DFT results

[r²SCAN] diffusion of the Al self-interstitial along the Σ5 (310)[001] symmetric tilt grain boundary in L12 Al3Sc (remark: not checked against measurements): migration barrier along [001] = 0.02 eV
[HSE] polar Pca2₁ HfO2 containing Sr on 6.25% of cation sites together with compensating O-site vacancies on 3.12% of O sites, σ = 0, Hf30Sr2O62 SQS (one configuration), monodomain, direction 1 = longest axis, direction 3 = +P defined from the fluorite structure (remark: not checked against measurements): elastic stiffness constant C44 = 91 GPa, elastic stiffness constant C55 = 73 GPa, elastic stiffness constant C66 = 106 GPa
[harmonic transition-state theory on RPBE//rev-vdW-DF2] step in which adsorbed IrCl(CO)3 and adsorbed O react to give adsorbed IrCl(CO)2 and adsorbed CO2 on Ir(111) (remark: the saddle is only one stage's, and another may be higher; DFT didn't follow the whole path): base-10 logarithm of the per-site forward rate constant in s⁻¹ at 200 °C and unit coverages = -0.7, base-10 logarithm of the per-site forward rate constant in s⁻¹ at 300 °C and unit coverages = 1.7, base-10 logarithm of the per-site forward rate constant in s⁻¹ at 400 °C and unit coverages = 3.3, log10 kb (s⁻¹ per site, unit coverages) at 300 °C = -4.0
[optB88-vdW//rev-vdW-DF2] step in which adsorbed CH3C(C)C(C)CH3 and adsorbed O react to give adsorbed CH3C(C)C(C)CH2 and adsorbed OH on Ru(0001) (remark: not checked against measurements): ΔrE for separately adsorbed species = 0.71 eV
[PBEsol on HSE06 geometries] c-boron nitride, O atom occupying a N lattice site, charge 0, spin 1/2, about Td symmetry, nucleus: N with 4 B at 1.56 to 1.57 Å, 2.98 Å from the atom with the most spin, mean of 6 alike (remark: this charge is never the stable one; may not be the lowest state of this charge; not fully relaxed; the cell is far too small for this state): a_iso(¹⁴N) = 14.3 MHz, dipolar hyperfine coupling T of ¹⁴N (A∥ = A_iso + 2T) = -0.02 MHz, ¹⁴N NQCC = -0.03 MHz, site spin magnetisation (Voronoi-cell integration) = 0.004 electrons
[HSE] monoclinic indium gallium zinc oxide (InGaZnO4) (space group P2/m), pair made of a Sn atom occupying an In lattice site and an In-site vacancy, Ga and Zn ordered in rows, charge -1, spin 1/2, on the In site with 6 O at a mean 2.19 Å and the In site with 6 O at a mean 2.19 Å, about C1 symmetry, nucleus: Ga with 5 O at 1.87 to 2.16 Å, 4.8 Å from the atom with the most spin (remark: the isotropic part lacks core polarization): isotropic hyperfine parameter a(⁶⁹Ga) = -3.10 MHz, anisotropic part (A∥ − a_iso)/2 of the ⁶⁹Ga hyperfine interaction = 0.21 MHz
[r2SCAN+rVV10] adsorbed CH3F on amorphous HfO2 at an OH coverage of 6.7 groups per nm², molecularly adsorbed at 0.84 per nm² (remark: one small patch, and a learned potential made the glass): min. d(F–Hf), adsorbate F to surface Hf = 2.42 Å, largest C-F bond length change upon adsorption = 0.031 Å, largest C-H bond length change upon adsorption = -0.003 Å
[r2SCAN + T-matrix and Boltzmann transport] zinc-blende gallium monophosphide (space group F-43m), La atom occupying a Ga lattice site, neutral, defect concentration 1 × 10²⁰ cm⁻³ (remark: this method missed its lab check; rough, as an atom is too loosely held to be harmonic): lattice thermal conductivity κL at 200 K = 36.3 W m-1 K-1, lattice thermal conductivity κL at 400 K = 23.2 W m-1 K-1, lattice thermal conductivity κL at 600 K = 17.6 W m-1 K-1
[scalar-relativistic PBE0] isolated neutral Mg–Lu atom pair, lowest state found, E(AB) − E(A) − E(B) (remark: not checked against measurements): potential energy of interaction with the atoms 1.2 Å apart = 48.72 eV, potential energy of interaction with the atoms 1.3 Å apart = 33.58 eV, potential energy of interaction with the atoms 1.4 Å apart = 23.35 eV, potential energy of interaction with the atoms 1.5 Å apart = 16.58 eV, potential energy of interaction with the atoms 1.6 Å apart = 12.03 eV, potential energy of interaction with the atoms 1.8 Å apart = 6.644 eV
[DD-PBE0 on HSE06 geometries] low quartz (silicon(IV) oxide), Se atom occupying an O lattice site, charge -1, spin 1/2, about C1 symmetry, nucleus: Si with 3 O at 1.67 to 1.69 Å and 1 Se at 2.43 Å, with the most spin (remark: this charge is never the stable one; the isotropic part lacks core polarization): ²⁹Si isotropic hyperfine coupling constant = -1091 MHz, anisotropic ²⁹Si hyperfine constant b (A∥ = a + 2b) = -40.7 MHz
[PBEsol (partly with r2SCAN force constants) + T-matrix and Boltzmann transport] 3C-carborundum, Fe interstitial, q = +2, defect density 1×10²⁰ cm⁻³, without phonon-carrier scattering (remark: the same calculation in r2SCAN missed its lab check on dopants that give free carriers; the defect's scattering is probably a little low; may not be converged in the phonon mesh): relative lowering of the 300 K lattice thermal conductivity = 51 %, increase in inverse thermal conductivity at 300 K = 2.1 m K/kW
[rev-vdW-DF2] SiH3(NiPr2) adsorbed on a bare TiN(100) slab, molecularly adsorbed at 0.86 per nm²: min. d(Si–N), adsorbate Si to surface N = 1.78 Å
[LDA] 3L WSe2/MoSe2/WSe2 (AbA BcB CaC, bottom → top), stacking sequence read from the bottom up, capital letters denote anions, lattice-matched by strain (remark: not checked against measurements): van der Waals gap between the facing atomic planes of layers 1 and 2 from the bottom = 3.056 Å, van der Waals gap between the facing atomic planes of layers 2 and 3 from the bottom = 3.066 Å
[optB88-vdW//r2SCAN+rVV10] amorphous TiO2 with 4.1 OH per nm², reaction O-H* + MoCl5 → O-MoCl4* + HCl at a full inhibitor layer of 3-hexyne (bound by hexyne + H* → C6H11*; 2.7 per nm²), 1.46 nm² cell (remark: not checked against measurements; from a constrained structure, not a true saddle; one patch of a glass that a learned potential made): ΔE‡ relative to the separated reactants = -0.20 eV, reaction barrier from the adsorbed state = 0.81 eV, inhibitor-induced shift in transition-state energy (inhibited minus uninhibited surface, each at its best site) = 0.70 eV
[RPBE] diffusion of the interstitial O along the Σ3 (111)[1-10] symmetric tilt grain boundary in CsCl-type IrAl (remark: not checked against measurements): migration barrier along [1-10] = 0.53 eV, migration barrier along [11-2] = 0.53 eV, lowest activation energy for migration along the boundary minus that in the bulk = 0.29 eV, migration barrier in the easiest direction minus the bulk's, plus the segregation energy = -1.94 eV
[ωB97M-V/SMD//B3LYP-D4] third transition state in the aqueous cleavage of the Si-O bond of Si(OH)F2-OSi(OH)3 (a cluster model of SiO2) by F⁻, 3 further explicit waters, etchant at 1 mol/L, associative path; at this point: Si-O breaks and 3 H transfers: WBI of the Si–O bond to the leaving group = 0.46, IAO atomic charge at the Si centre = 1.92 e, charge of the departing O atom in the intrinsic atomic orbital basis = -1.00 e
[B2GP-PLYP-D3(BJ)//ωB97X-D3(BJ)] gaseous NCO, name: the neutral radical of the isocyanato ligand (remark: not checked against measurements): vertical ionization energy = 12.10 eV, EA_v = 3.47 eV, anion vertical electron detachment energy (VEDE) = 3.77 eV
[r²SCAN] non-crystalline In–Ga–Zn oxide with [In]:[Ga]:[Zn] = 1:3:2, In atom (bonded to 6 O; 3.89 Å from the defect) at an O vacancy holding two H (charge +2; as one H on metal and a hydroxyl; the missing O was bonded to 2 In and 1 Ga; nearest metals Ga at 1.9 Å, In at 2.1 Å, In at 2.2 Å, Ga at 3.2 Å and Ga at 3.2 Å) (remark: not checked against measurements; a learned potential made the glass; without the cell's charged background, about 0.2 eV higher per unit of positive charge; with the core hole its sign may differ): initial-state chemical shift of the In 1s binding energy from its mean in the defect-free film = 0.74 eV, initial-state In 1s core-level binding energy shift relative to the same atom in the defect-free structure = 0.11 eV
[HISS] oxygen vacancy with incorporated fluorine near the interface between amorphous Al2O3 and the amorphous In3GaZn2O8 beneath it, 5.2 Å from interface 1 on the amorphous Al2O3 side (remark: one site in one model; a nearby site is lower; a lower state of another sort isn't counted; a lower structure may be missing; not checked against measurements): binding energy of F relative to a free F atom (positive if bound), Fermi level at the VBM of amorphous In3GaZn2O8 = 2.84 eV, binding energy Eb referenced to an isolated F atom, positive for a bound state, for the Fermi level at the middle of the amorphous In3GaZn2O8 band gap = 4.43 eV, detachment energy of fluorine as a free atom when the Fermi level lies at the conduction band edge of amorphous In3GaZn2O8 = 6.03 eV
[r2SCAN molecular dynamics] clean Cu(111) surface, one impact of a neutral 35 eV Ar atom, incidence: normal, aim offset: 0.1 Å from the highest Cu, impact parameters: 0.10 Å (Cu, top) and 1.36 Å (Cu, 2.1 Å below top), slab: 0 K, depth origin: highest host atom (negative = above) (remark: one trajectory, not a mean): potential energy gain after 1 fs = -0.03 eV, potential energy gain after 6 fs = -0.02 eV, potential energy gain after 11 fs = 0.15 eV, potential energy gain after 16 fs = 1.35 eV, potential energy gain after 21.4 fs = 13.86 eV, potential energy gain after 23.9 fs = 22.74 eV
[r2SCAN molecular dynamics] Si(100)-(2×1), with one H on each dimer atom, then modified (H replaced by Cl: 3.4 per nm²), recoil ejection of SiCl from the surface, kick along the outward normal to the group SiCl as a whole, which has 3 Si-Si bonds to the surface and whose Si lies 1.96 Å below the highest atom, 1.18 nm² cell at 0 K, one trajectory after a recoil of 10.13 eV: SiCl displacement along the outward normal at t = 111.6 fs = 3.53 Å, SiCl displacement along the outward normal at t = 140.2 fs = 4.00 Å
[LDA] wurtzite GaN with Mg on 8.33% of the cation sites and Hf on 8.33% of the cation sites, (0001) film at +2% biaxial strain, one quasi-random Ga40Mg4Hf4N48 cell (remark: not checked against measurements): piezoelectrically stiffened longitudinal sound velocity along the c axis = 7.03 km s⁻¹
[B2GP-PLYP-D3(BJ)//ωB97X-D3(BJ)] reaction MoH2(g) + e⁻ → MoH⁺(g) + H⁻(g) + e⁻ (remark: not checked against measurements): thermochemical threshold Eth(0 K) = 9.40 eV
[RPBE on r2SCAN geometries] cubic hafnium(III) nitride (HfN) (space group Fm-3m), Ti atom occupying a Hf lattice site (remark: not checked against measurements): Ti impurity formation energy, referenced to bulk Ti and bulk Hf = -0.03 eV
[r²SCAN] Ag segregated to the coincidence interface between Cu(111) and C-terminated 3C-SiC(-1-1-1), one solute per 0.72 nm² of interface, lattice-matched at 13:9 surface cells with a 13.9° twist, mismatch strain of -1.4% and -1.4% taken up by SiC (remark: not checked against measurements; an idealized interface, with no sites tried inside the SiC): impurity segregation energy from substitutional solution in bulk copper, energetically most favourable site (negative if bound) = -0.04 eV
[r2SCAN on HSE06 geometries] sapphire (aluminium oxide), pair made of a C atom occupying an Al lattice site and a N atom occupying an O lattice site, charge +1, spin 1/2, about C1 symmetry, nucleus: O with 3 Al at 1.80 to 1.93 Å, 2.49 Å from the atom with the most spin (remark: this charge is never the stable one): ¹⁷O nuclear quadrupole coupling e²Qq/h = 1.77 MHz, site spin magnetisation (Voronoi-cell integration) = 0.239 electrons
[r2SCAN-D4//ωB97X-D3(BJ)] dissociative ionization of gaseous SiF2(NCO) into SiF(NCO) + F⁺ + 2 e⁻ by electron impact (remark: not checked against measurements): thermochemical threshold Eth(0 K) = 22.44 eV
[PBEsol on rescaled r2SCAN geometries] tetragonal tantalum monophosphide (TaP) (space group I41md), freestanding (112) thin film (t = 1.74 nm), Ta-terminated upper face, dissimilar lower face, 16 atomic layers, I ∥ [11-1] at 300 K (remark: not checked against measurements; functionals differ widely on its moments): ballistic conductance per unit width G/W = 3.05 G₀/nm, area-normalized ballistic conductance = 0.137 ×10¹⁵ S/m², area-normalized ballistic conductance relative to bulk = 4.36, conductivity ratio σ/σ_bulk assuming equal, constant relaxation times = 2.14
[transition-state theory on rev-vdW-DF2//r2SCAN+rVV10 (no better than guessing on published processes)] bare W(110) versus amorphous Si3N4 with 4.3 NH2 and 4.3 NH per nm², initial uptake of HfCl4 after the inhibitor HCOOH (100 Pa; a full layer wherever it stays), precursor pressure of 10 Pa (remark: this method missed its lab check on sticking probabilities; first steps on ideal surfaces, not a film's selectivity; one patch of a glass that a learned potential made; the limits are for a further step that takes 1 s or no time; the slab has a lower form; this approach missed its lab check on selectivity; uptake on Si3N4 may be too high; uptake on W(110) may be too high): lower estimate of log10 of the relative uptake rate, W(110) vs. Si3N4, at T = 150 °C = -9.2, maximum log10 ratio of uptake rates, W(110) over Si3N4, at 150 °C (upper bound) = 8.1
[r2SCAN+rVV10//rev-vdW-DF2] Al(CH3)2F on the (111) surface of molybdenum (remark: the same calculation in rev-vdW-DF2 missed its lab check): Ead (negative = bound) = -3.58 eV, E_f (vs. Al(s), CH4(g), HF(g), H2(g)) = -3.57 eV
[HSE06 + transition-state theory with a kT/h prefactor] near-interface As dangling bond back-bonded to one Al, one Ga and one In in Al2O3/As-terminated In0.5Ga0.5As(001), 1.1 Å into the In0.5Ga0.5As from interface 1, the upper As-terminated (001) face of In0.5Ga0.5As against Al2O3, total charge 0, reaction: among the atoms of As• + HF, a step that breaks F-H and forms As-H (remark: one path at one site in one model; a more direct path may be much lower; not checked against measurements): zero-point-corrected log10 of the reverse reaction rate in s⁻¹ at 125 °C = 4.1, zero-point-corrected log10 of the reverse reaction rate in s⁻¹ at 400 °C = 7.9
[scalar-relativistic PBE0] isolated neutral B–Pd atom pair, lowest state found, E(AB) − E(A) − E(B) (remark: not checked against measurements): potential energy of interaction with the atoms 0.125 Å apart = 10505.2 eV, potential energy of interaction with the atoms 0.15 Å apart = 7616.7 eV, potential energy of interaction with the atoms 0.2 Å apart = 4502.0 eV, potential energy of interaction with the atoms 0.25 Å apart = 2871.5 eV, potential energy of interaction with the atoms 0.3 Å apart = 1889.5 eV, potential energy of interaction with the atoms 0.35 Å apart = 1283.6 eV